Calculated properties

According to HSE06+D3, GeI3 in R-3 (on the lattice of SiI3) has a mean nearest-neighbor separation of 2.498 Å and an average distance from the Ge site to its 4 nearest neighbors of 2.498 Å.
At the MACE-MPA-0 (machine-learned potential) level, InCo$_6$Fe$_5$ in #71 shows a V/N of 12.2 Å³/atom.
According to HSE06, Al$_3$InN$_3$Sb in #8 (remark: without LO-TO splitting) has a highest-frequency Γ mode without LO–TO splitting of 861 cm^-1.
At the r2SCAN+rVV10 level, Mo$_2$Ti$_2$Se$_3$Te$_5$ in #8 (P = 8 GPa) shows an a-axis length of 26.08 Å, a b-axis length of 3.366 Å, a c-axis lattice parameter of 6.001 Å, a ρ of 7.519 g/cm³, a mean nearest-neighbor separation of 2.578 Å and an average distance from the Ti site to its 6 nearest neighbors of 2.646 Å.
At the r2SCAN level, ErZrCo2 in Fm-3m (+3% biaxial strain in the (110) plane, other dimensions held) shows a DOS near E$_F$ (about ±0.2 eV) of 0.440 states/eV per atom, a mean carrier speed at the Fermi energy of 5.163 10⁵ m/s, a near-E$_F$ spin polarization of 34.96 % and a largest local magnetic moment (spin contribution) of 2.672 Bohr magnetons.
According to r2SCAN+D3(BJ), CdAl2O4 in R3m (remark: without LO-TO splitting) has a highest-frequency Γ mode without LO–TO splitting of 818 cm^-1.
According to HSE06, FePTe in P21/c has a ρ of 7.315 g/cm³, a mean nearest-neighbor separation of 2.315 Å, an a-axis length of 5.990 Å, a b-axis length of 5.932 Å, a c-axis lattice parameter of 5.982 Å and an interaxial angle β in the conventional cell of 113.7 °.
According to r2SCAN, In$_2$Sc$_2$As$_3$F$_3$ in #5 has a V/N of 22.0 Å³/atom.
According to HLE16, SnKRbCl$_6$ in #82 has a conduction-band effective mass of 0.94 m_e.
At the PBEsol level, Ga$_2$TeS in #123 shows a bulk modulus B$_0$ of 65 GPa.
According to PBEsol, Sr$_2$Ge$_3$Se$_8$ in #12 has a DOS near E$_F$ (about ±0.4 eV) of 0.324 states/eV per atom.
According to PBEsol+SOC, CrCl$_2$ (chromium(II) chloride) in #36 (remark: not the ground state) has a net magnetization of 1.33 Bohr magnetons per atom.
According to r2SCAN, RuBaGeO$_6$ in #149 has a formation energy from the elements of -1.82 eV per atom.
According to r2SCAN, Be$_2$Si$_2$P$_3$As in #5 has a V/N of 17.2 Å³/atom.
At the PBE0 level, orthorhombic tantalum(V) nitride (remark: doubtful: the step to a band edge, which was taken from another method's bands, may not hold here) shows a calculated band gap of 2.89 eV.
At the r2SCAN level, InSc$_3$N$_2$ in #194 shows a V/N of 15.2 Å³/atom.
At the PBEsol level, Ga$_5$CoU in #123 shows a largest local magnetic moment (spin contribution) of 1.532 Bohr magnetons.
According to PBEsol, CoPtCu5 in R3m (+2.4% biaxial strain in the (0001) plane) (remark: doubtful) has a strain energy of 15.46 meV atom⁻¹.
According to LDA, Sn$_2$NbS$_4$Se$_2$ in #156 (keeping the NbMo$_2$S$_4$Se$_2$ lattice) has a DOS near E$_F$ (about ±0.2 eV) of 0.502 states/eV per atom.
According to r2SCAN, Pd$_4$Ni$_4$PtFeV$_2$ in #1 has a net magnetization of 0.56 Bohr magnetons per atom.
According to PBEsol, Cs$_2$N$_3$I in #127 (keeping the Cs$_2$N$_3$Br lattice) has an elastic-constant Debye temperature T$_D$ of 173.5 K.
According to LDA, Al$_3$Ni$_2$Cr in #123 (remark: not the ground state) has a net magnetization of 0.00 Bohr magnetons per atom.
In experiments on FeCl2 (R-3m), the bulk modulus is 35.3 GPa. At the rev-vdW-DF2 level, FeCl$_2$ (ferrous chloride) in #166 shows a bulk modulus B$_0$ of 28 GPa.
According to PBEsol, CeCs2Cl6 in #225 has a static dielectric constant κ of 7.5.